Within r²SCAN+D3(BJ), Mo3N2 in R-3c is found to have a D(E) averaged from about 0.2 eV below to about 0.2 eV above EF of 0.547 states/eV per atom.